## 3R-MoS2 [R3m], sheet, 3 layers
PBE+D3(BJ) results
mean electron mass: 0.74 electron masses

## MgBaF2Cl2 [Cm], Se atom occupying a Cl lattice site (Se_{Cl}) (site 2 of 4), substituted fraction x = 1/8
WC results
remark: doubtful: it includes the strain energy of another functional's geometry
substitution energy: 3.09 eV

## CdZn2O3 [Cmc21], neutral Cd interstitial, 24-atom cell, from the pure elements
LDA results
remark: doubtful: it includes the strain energy of another functional's geometry
defect formation energy: 2.90 eV

## chalcopyrite SnCdAs2(110) surface, film thickness 6.5 Å
SevenNet-l3i5 (machine-learned potential) results
surface energy: 0.41 J/m²

## Janus SnSSe [P3m1]
PBE+D3(BJ) results
volume: 23.9 Å³ per atom

## AlB2N2P(100) surface [Imm2], film thickness 6.7 Å
PBE+D3 results
remark: doubtful: it includes the strain energy of another functional's geometry
surface energy: 0.92 J/m²

## AuInGe2N4 [I-4]
r²SCAN results
density of states within about 0.4 eV of the Fermi level: 0.044 states/eV per atom

## Zn7Mo [Fm-3m], Al atom occupying a Zn lattice site (Al_{Zn}) (next to 12 Zn), substituted fraction x = 1/28
PBE results
remark: doubtful: it includes the strain energy of another functional's geometry
substitution energy: 0.09 eV

## alpha-NaS [P-62m], (10-10) surface, 11.1 Å film
HSE06@PBE results
theoretical smallest direct gap: 2.237 eV

## InAlN2 [Pm]
PBE results
density: 5.342 g/cm³
mean distance to the nearest neighbour: 1.978 Å
lattice constant a: 5.821 Å
lattice constant b: 3.334 Å
lattice constant c: 10.88 Å
β of the conventional cell: 90.25 °

## Fe3NiB4 [Pm]
SevenNet-0 (machine-learned potential) results
energy of formation: -0.39 eV per atom

## GeSe2 [Fdd2]
PBE+D3 results
theoretical band gap: 1.61 eV
experiment: GeSe2 (amorphous): optical gap 2.24 eV (298 K, approximate)